Calculated properties

[DFT (r2SCAN)] a-GaZnO (Ga:Zn = 1:1), Ga atom (bonded to 5 O; 3.35 Å from the defect) at an O vacancy holding one H (charge -1; as H on metal; the missing O was bonded to 1 Ga and 3 Zn; nearest metals Zn at 1.7 Å, Zn at 1.9 Å, Ga at 2.2 Å, Zn at 2.6 Å and Ga at 3.2 Å) (remark: such values missed their lab check; a learned potential made the glass; metals trap two of the electrons; the sign means little, as η is near 1): ⁷¹Ga quadrupolar coupling constant C_Q = 8.0 MHz, asymmetry ηQ of the quadrupole coupling tensor = 0.99
[binary-encounter-Bethe (BEB) theory on G0W0 levels//ωB97X-D3(BJ)] gaseous Re(OH), name: hydroxorhenium (remark: not checked against measurements): total electron ionization cross section at 8 eV = 0.205 Å², total electron ionization cross section at 10 eV = 0.811 Å², total electron ionization cross section at 12 eV = 1.79 Å², total electron ionization cross section at 15 eV = 3.22 Å², total electron ionization cross section at 20 eV = 5.17 Å², total electron ionization cross section at 30 eV = 7.39 Å²
[HSE06 (partly with r2SCAN force constants) + T-matrix and Boltzmann transport] zinc-blende ZnSe (space group F-43m), interstitial H, charge +1, no free-carrier scattering, 1e20 defects/cm³ (remark: the same calculation in r2SCAN missed its lab check on dopants that give free carriers; the defect's scattering is probably a little low; rough, as an atom is too loosely held to be harmonic): decrease in the lattice contribution to the thermal conductivity at 300 K = 44 %, increase in inverse thermal conductivity at 300 K = 44 m K/kW
[hybrid DFT (HSE06)] interstitial H near the interface of Al2O3 on In-terminated InP(001), 1.7 Å into the InP from interface 2, the lower cation-terminated (001) face of InP against Al2O3, bonded to 1 P at charge +1, bonded to 1 P at charge -1 (remark: one site in one model; one charge is only metastable; its depth differs with its charge; this method missed its lab check; includes rebonding): mass-weighted distortion ΔQ (+1/-1) = 14.0 amu^½ Å